Simulation summary

## amorphous InGaZnO4 (cooled at 270 K/ps), O atom (neighbours Ga at 1.83 Å (which has 4 O), Zn at 1.98 Å (4 O), In at 2.08 Å (5 O)), defect-free, quenched sample 8, rearranged to a lower form, 1 eV broadening, energy scale calibrated to ZnO's measured peak
LAK with a full core hole on r2SCAN geometries results
remark: such values missed their lab check; a learned potential made the glass
onset of the O K-edge absorption (where the cross-section reaches 0.25 Mb): 531.70 eV
centroid of the O K-edge absorption (over 528 to 548 eV): 538.67 eV
peak energy of the O K-edge absorption (1st of 3 peaks): 534.1 eV
peak energy of the O K-edge absorption (2nd of 3 peaks): 539.0 eV
peak energy of the O K-edge absorption (3rd of 3 peaks): 543.9 eV